{"formula": "pseudomorphic Al₀.₂₅Ga₀.₇₅As/GaAs(001)", "case": "Al atom (bonded to 1 Ga at 2.39 Å and 3 As at 2.46 to 2.47 Å; bonded to the added Ga; 3.5 Å into the Al0.25Ga0.75As from the interface) at Ga on As's site (charge -2; 5.0 Å into the Al0.25Ga0.75As from the interface) in a stack", "xc": "r2SCAN ΔSCF on HSE06 geometries", "remark": "atoms' shifts narrowly missed their lab check; one small model of the interface; the alloy is an ordered stand-in; the frozen core made Al's shifts 12% off in test molecules", "Al 2p BE shift vs. the same atom without the defect [eV]": -1.33}
{"formula": "monoclinic HfO₂", "sg": "No. 14", "case": "defect pair of an aluminum atom occupying a hafnium lattice site and a scandium atom occupying a hafnium lattice site, charge -1, spin 1/2, about C1 symmetry, nucleus: Sc with 7 O at 2.04 to 2.76 Å, part of the defect, 2.76 Å from the atom with the most spin", "xc": "r2SCAN on HSE06 geometries", "remark": "this charge is never the stable one", "net unpaired spin inside the atomic Voronoi polyhedron [electrons]": 0.006}
{"formula": "amorphous Al2O3 on monolayer MoS2", "case": "Mo atom (bonded to 5 S at 2.36 to 2.38 Å; 2.3 Å from the defect's centre; 3.0 Å into the monolayer MoS2 from the other interface) at an S vacancy (charge -1; spin moment 1 μB; 1.6 Å into the monolayer MoS2 from the interface) in a stack", "xc": "PBEsol ΔSCF on HSE06+D3(BJ) geometries", "remark": "atoms' shifts narrowly missed their lab check; one small model of the interface; the mean of any spin-split line; includes a move of the unpaired electrons, which photoemission may not show", "Mo 3d BE shift vs. the same atom without the defect [eV]": -0.76}
{"formula": "RuO(CH₂CHCHCH₂) on Ru(101̄5) with 8.9 preadsorbed O atoms per nm²", "case": "A = 1.35 nm²", "xc": "rev-vdW-DF2", "remark": "this method missed its lab check on clean surfaces; the layer rearranges into a higher form than its reference, and a lower one may exist; the search may have missed a lower arrangement of the layer", "E_form using solid Ru and CH₄, H₂O and H₂ gases as references [eV]": 4.18}
{"formula": "P63mc 4H-SiC with 1.56% substitution of C by Te (7.6×10²⁰ cm⁻³)", "case": "neutral dopants in a periodic supercell, hexagonal site with 4 Si neighbours, lattice fixed at the undoped host's r2SCAN values, site symmetry m, without spin-orbit coupling", "xc": "r²SCAN", "remark": "not checked against measurements; another form is close in energy, and other methods may prefer it", "dopant-induced VB edge shift (host-core reference) [eV]": 0.128, "VBM spectral weight [%]": 69, "fraction of the valence band edge state on tellurium [%]": 12, "change in CBM energy due to doping, with the host atom cores as reference [eV]": -0.040, "CBM spectral weight [%]": 74, "projection of the CBM state onto Te [%]": 2.5}
{"formula": "Ga-Zn-O in the amorphous phase (Ga:Zn at. ratio 1:1)", "case": "O atom (bonded to 2 Ga and 1 Zn; 3.16 Å from the defect) at interstitial H (charge -1; as a hydroxyl; nearest metals Zn at 2.5 Å, Zn at 2.6 Å, Zn at 3.0 Å, Ga at 3.0 Å and Zn at 3.2 Å)", "xc": "r²SCAN", "remark": "not checked against measurements; a learned potential made the glass; metals trap two of the electrons; without the cell's charged background, about 0.2 eV higher per unit of positive charge; with the core hole its sign may differ", "initial-state oxygen 1s core-electron binding energy minus its mean value in the film without defects [eV]": -0.14, "ΔEB(O 1s, initial state) with respect to the same site in the defect-free cell [eV]": -0.26}
{"formula": "hexagonal Re", "sg": "No. 194", "case": "free-standing (0001) slab, 1.78 nm thick,, 8-atomic-layer film with current flowing along [11̄00] at 300 K", "xc": "PBEsol + non-self-consistent spin-orbit coupling on rescaled r2SCAN geometries", "remark": "not checked against measurements", "ballistic conductance normalised to width [G₀/nm]": 23.1, "conductance per unit cross-section in the ballistic limit [×10¹⁵ S/m²]": 1.01, "per-area ballistic conductance ratio (G/A)/(G/A)_bulk": 1.03, "ratio of electrical conductivity to that of the bulk for a common constant relaxation time": 1.08}
{"formula": "polar orthorhombic (Pca21) HfO2 with Cr on 12.5% of the cation sites and compensating vacancies on 3.12% of the O sites", "case": "stress-free, one quasi-random Hf28Cr4O62 cell, uniform polarization reversal with oxygen crossing the cation planes, through Pbcm", "xc": "r2SCAN+rVV10", "remark": "not checked against measurements; includes an atom's hop to another site", "ΔEsw (switching barrier) [meV per formula unit]": 169.0, "E_reversed − E_initial (dopants fixed in place) [meV per formula unit]": 23.4, "Ps = ΔP/2 along the c axis [μC/cm2]": 74.9}
{"formula": "the reactant complex of the gas-phase ligand exchange HfH2F2 + AlH3 → HfH3F + AlH2F", "case": "singlet", "xc": "ωB97X-D3(BJ)", "Al-F bond distance (bond that forms during the reaction) [Å]": 3.94, "Mayer bond index of the Al-F bond that the reaction creates": 0.00}
{"formula": "antipolar orthorhombic (Pbca) ZrO2", "case": "clamped to the polar phase's (011) plane at -3% biaxial strain, in its own lowest orientation", "xc": "r²SCAN", "remark": "not checked against measurements", "short lattice constant of the pseudocubic cell [Å]": 5.057, "intermediate axis length of the pseudocubic unit cell [Å]": 5.084, "longest pseudocubic lattice parameter [Å]": 5.127}
{"formula": "GaAs", "sg": "No. 216", "case": "ordered alloy formed by replacing 1 out of every 8 Ga atoms with Ge, Ga₇GeAs₈ (F4̄3m), uncharged cell, pure shear stress on (111) along [112̄], other stresses zero", "xc": "r²SCAN", "volumetric strain at a shear strain of 1.4% [%]": 0.0, "volumetric strain at a shear strain of 3.5% [%]": -0.1, "volumetric strain at a shear strain of 7% [%]": -0.4, "volumetric strain at a shear strain of 10.5% [%]": -0.8, "volumetric strain at a shear strain of 14% [%]": -1.2, "volumetric strain at a shear strain of 17.5% [%]": -1.7}
{"formula": "HCl-modified Si(100) (1.7 HCl nm⁻² added to the bare p(2×2) buckled-dimer surface)", "case": "recoil ejection of SiCl from the surface, 1.18 nm² cell, 0 K, initial velocity along the outward normal given to the whole SiCl unit, which is anchored by 3 Si-Si bonds and whose Si sits 1.94 Å below the top atom", "xc": "r²SCAN", "remark": "this method missed its lab check on differences between elements' cohesive energies", "frozen-fragment dissociation energy for loss of neutral SiCl [eV]": 6.15}
{"formula": "a shorted capacitor of polar (Pca21) Hf0.5Zr0.5O2 (111) between Ir(111) electrodes", "case": "6 cation planes thick, ordered alloy, fcc Ir strained to fit the film, abrupt single-domain model, polarization counted from cubic fluorite, with 1 O removed for each outermost cation at its top interface, at the top electrode", "xc": "TASK on r2SCAN+rVV10 geometries", "remark": "the same calculation in r2SCAN+rVV10 missed its lab check; includes any change in the interface's bonding", "change in electron Schottky barrier height on polarization reversal (P away from minus toward the electrode) [eV]": 0.36}
{"formula": "nitrogen-doped t-Hf₀.₅Zr₀.₅O₂ (P42/nmc), anion-site dopant fraction 3.12%, compensating oxygen-vacancy fraction 1.56% of O sites", "case": "on a (111) polar-phase template at +2% epitaxial strain, in its own energetically favored orientation, one Hf₁₆Zr₁₆O₆₁N₂ quasirandom configuration", "xc": "r2SCAN+rVV10", "remark": "this method missed its lab check; the tetragonal cell is distorted, and is tetragonal only on average", "energy relative to the polar o-phase (Pca2_1) film [meV per formula unit]": 8.6}
{"formula": "Ga-Zn-O in the amorphous phase (Ga:Zn at. ratio 1:5)", "case": "O atom (bonded to 4 Zn; 3.30 Å from the defect) at an O vacancy (charge 0; the missing O was bonded to 1 Ga and 2 Zn; nearest metals Zn at 1.6 Å, Zn at 1.6 Å, Ga at 2.4 Å, Zn at 2.7 Å and Zn at 2.8 Å)", "xc": "HSE06 on r2SCAN geometries", "remark": "such values missed their lab check; a learned potential made the glass", "C_Q(¹⁷O) [MHz]": 2.50}
{"formula": "alpha-Al₂O₃", "sg": "No. 167", "case": "defect pair of a calcium atom occupying an aluminum lattice site and the copper interstitial, charge -1, spin 1/2, about C3 symmetry, nucleus: O with 4 Al at 1.85 to 1.99 Å, 3.45 Å from the atom with the most spin, mean of 3 alike", "xc": "r2SCAN on HSE06 geometries", "remark": "this charge is never the stable one", "¹⁷O CQ [MHz]": 2.51, "net unpaired spin inside the atomic Voronoi polyhedron [electrons]": 0.004}
{"formula": "hexagonal La2O3", "sg": "P-3m1", "case": "Zn on La's site, charge +2, spin 3/2, about C3v symmetry, nucleus: La with 7 O at 2.35 to 2.80 Å, 2.77 Å from the atom with the most spin, mean of 6 alike", "xc": "PBEsol on HSE06 geometries", "remark": "a lower, rearranged state exists; the ground state is unsure", "net unpaired spin inside the atomic Voronoi polyhedron [electrons]": -0.005}
{"formula": "the reaction H2* → 2 H* on Al/Rh-terminated RhAl(110) precovered with 4.9 I per nm²", "case": "1.01 nm² cell", "xc": "harmonic transition-state theory on optB88-vdW//rev-vdW-DF2", "remark": "the same calculation in rev-vdW-DF2 missed its lab check on clean surfaces' barriers", "log10 of the rate constant of the forward reaction in s⁻¹ at 200 °C": 12.9, "log10 of the rate constant of the forward reaction in s⁻¹ at 300 °C": 12.9, "log10 of the rate constant of the forward reaction in s⁻¹ at 400 °C": 13.0, "log10 of the reverse rate constant in s⁻¹ at 300 °C, per site at unit coverages": 9.1, "decadic logarithm of the reactive sticking coefficient at 300 °C in the absence of blocking by the layer": -1.5}
{"formula": "I-modified Cu(111) (4.6 I nm⁻² added to the bare surface)", "case": "recoil ejection of I from the surface, outermost I atom with 3 I-Cu bonds to the surface, 3.092 eV recoil along the outward surface normal, 0.66 nm² cell, 0 K, single trajectory", "xc": "r2SCAN molecular dynamics", "attractive force drawing I back to the surface after 24.76 fs [eV/Å]": 1.47, "attractive force drawing I back to the surface after 53.92 fs [eV/Å]": 1.37, "attractive force drawing I back to the surface after 88.66 fs [eV/Å]": 1.10, "attractive force drawing I back to the surface after 124.53 fs [eV/Å]": 0.78, "attractive force drawing I back to the surface after 178.34 fs [eV/Å]": 0.45, "attractive force drawing I back to the surface after 250.08 fs [eV/Å]": 0.25}
{"formula": "SiC", "sg": "F-43m", "case": "P on Si's site at the C core of the 90° Shockley partial, Burgers vector 1/6⟨112⟩, line along ⟨110⟩, glide plane (111), core structure: glide set, with the double-period reconstruction, one defect per 12.3 Å of line", "xc": "r²SCAN", "remark": "this method missed its lab check in Si", "dislocation binding energy of the defect with charge +1, positive if attractive [eV]": 0.29}
{"formula": "bilayer of PtSSe (Se-Pt-S from the bottom) on H-MoTe2 in AbA CaB stacking", "case": "stacking sequence read from the bottom up, capital letters denote anions, lattice-matched by strain", "xc": "LDA", "remark": "not checked against measurements", "E_VBM − E_vac (top side) [eV]": -5.904, "CBM energy referenced to the top-surface vacuum level [eV]": -5.088}
{"formula": "α-quartz SiO2", "sg": "P3221", "case": "Hf on Si's site next to S on O's site, charge +3, spin 1/2, about C1 symmetry, nucleus: O with 1 S at 1.58 Å and 1 Si at 1.74 Å, 1.58 Å from the atom with the most spin", "xc": "HSE06", "smallest-magnitude principal value of the ¹⁷O hyperfine tensor [MHz]": 9.70, "oxygen-17 hyperfine interaction tensor eigenvalue with the middle absolute value [MHz]": 10.5, "oxygen-17 hyperfine interaction tensor eigenvalue farthest from zero [MHz]": -82.7, "core-polarization contribution to the ¹⁷O isotropic hyperfine coupling constant [MHz]": 25.5}
{"formula": "Si-site vacancy close to the SiO₂/4H-SiC interface, model 3 with SiO₂ on both polar faces", "case": "interface 1: SiO₂ on the (0001) Si-polar face of 4H-SiC, site 3.2 Å into the 4H-SiC, 4 C neighbours", "xc": "HSE06", "remark": "one site in one model", "total spin moment in charge state -4 [Bohr magnetons]": 0.00, "nearest C–C spacing across the vacancy for q = -4 [Å]": 3.34}
{"formula": "amorphous oxide with a metal composition of In:Ga:Zn = 2:1:2", "case": "O atom (neighbours Ga at 1.84 Å (which has 4 O), In at 2.13 Å (4 O), In at 2.19 Å (6 O); 3.82 Å from the defect) at an O vacancy holding one H (charge 0; as H on metal; the missing O was bonded to 2 In and 1 Zn; nearest metals Zn at 1.8 Å, In at 2.2 Å, In at 2.3 Å, Zn at 2.9 Å and Ga at 3.5 Å)", "xc": "r²SCAN", "remark": "a learned potential made the glass; it may ionize in a larger cell; this form is never the stable one in HSE06", "local s spin magnetization inside the PAW sphere [electrons]": 0.010, "p component of the local spin magnetization in the PAW sphere [electrons]": 0.059}
{"formula": "Ni substituting for Si at the (131) twin boundary in C54 TiSi₂", "case": "solute density 1.37 per nm², axis labels chosen so that a < b < c", "xc": "r²SCAN", "remark": "not checked against measurements", "segregation energy from the same sort of site in bulk TiSi₂ (negative if bound) at the most stable site [eV]": -1.24}
{"formula": "elementary step CH₃C(CH)NH₂* → CH₂C(CH)NH₂* + H* on the Al/Cu-terminated θ-CuAl₂(101) surface", "xc": "r2SCAN+rVV10//rev-vdW-DF2", "remark": "not checked against measurements; the surface itself rearranges", "ΔE_rxn (species adsorbed separately) [eV]": 0.35}
{"formula": "O₃ adsorbed on the Ir(111) surface with 1.9 preadsorbed EtCp ligands per nm²", "case": "A = 1.61 nm²", "xc": "RPBE//rev-vdW-DF2", "remark": "the same calculation in rev-vdW-DF2 missed its lab check on clean surfaces; includes a transfer of charge that depends on the cell, and is probably overstated; an adsorbed state may be short-lived; only a state on top of the layer, and a chemisorbed one may have been missed; it may split as it lands", "E_ads (negative if bound) [eV]": -0.43}
{"formula": "SnSSe/PtSe₂ heterobilayer (SnSSe on top, ordered Se-Sn-S from the bottom) at the midpoint between the AbC AbC and AbC BcA stackings", "case": "stacking sequence read from the bottom up, capital letters denote anions, lattice-matched by strain", "xc": "optB86b-vdW", "remark": "not checked against measurements", "ΔV (top vacuum − bottom vacuum) [mV]": -264.5}
{"formula": "β-Ga₂O₃", "case": "phosphorus atom occupying an oxygen lattice site, O site with Ga coordination number 3 and average bond distance 1.91 Å, supercell moment 0 μB for charge +3, 1 μB for charge +2, metastable atomic arrangement for charge +3", "xc": "r²SCAN", "remark": "it has rearranged away from the named sites; one charge is never the lowest (negative U); from an extrapolated curve; such barriers missed their lab check, and real ones can be far lower", "Marcus barrier for conduction-band electron capture by the +3 charge state [eV]": 0.09}
{"formula": "first transition state in the aqueous cleavage of the Si-F bond of Si(OH)3-F by OH⁻", "case": "6 further explicit waters, etchant at 1 mol/L, associative path; at this point: Si-O forms and H transfer", "xc": "B3LYP-D4/C-PCM", "length of the Si–F bond to the leaving group [Å]": 1.635, "magnitude of the imaginary vibrational frequency [cm⁻¹]": 151, "internuclear distance of the nascent Si–O bond [Å]": 2.543, "angle between the incoming and leaving groups at the reaction center [°]": 178}
{"formula": "tetragonal ZrSiO₄", "sg": "No. 141", "case": "platinum atom occupying a silicon lattice site", "xc": "r²SCAN", "nearest-neighbour Pt–O distance, charge state -2 [Å]": 1.98, "off-center displacement of Pt (charge state -2) [Å]": 0.00, "nearest-neighbour Pt–O distance, charge state -3 [Å]": 1.95, "off-center displacement of Pt (charge state -3) [Å]": 0.89, "nearest-neighbour Pt–O distance, charge state -4 [Å]": 1.96, "off-center displacement of Pt (charge state -4) [Å]": 0.90}
{"formula": "(Mg, Zr)-codoped wurtzite AlN (25% and 25% of cation sites, respectively) with alternating doped and undoped basal planes", "case": "σ = 0, Al₂₄Mg₁₂Zr₁₂N₄₈ supercell", "xc": "r²SCAN", "stiffened longitudinal acoustic velocity along c [km s⁻¹]": 7.82}